We ran r2SCAN molecular dynamics on one impact of a neutral 25 eV Ar atom on HfO2(-111) (monoclinic, fluorinated, 18.3 F/nm²) (incident at 30° from the normal, on a line that passes 1.02 Å from F 1.2 Å above the top and 1.97 Å from F 1.0 Å above the top, slab at 0 K, depths below the host's highest atom, negative above it) (remark: one trajectory, not a mean) and found that its depth of the projectile at t = 33.1 fs is -2.07 Å, its depth of the projectile at t = 43.4 fs is -1.72 Å, its depth of the projectile at t = 79.5 fs is -2.34 Å, its depth of the projectile at t = 95.4 fs is -2.85 Å, its depth of the projectile at t = 112 fs is -3.42 Å and its depth of the projectile at t = 145.5 fs is -4.65 Å.